| Formula | Space group | Theory | Remark | Formation energy [eV atom⁻¹] |
|---|---|---|---|---|
| Ga2IrRu | P4/mmm, no. 123 | HSE06 hybrid DFT | doubtful: it includes the strain energy of another functional's geometry | -0.60 |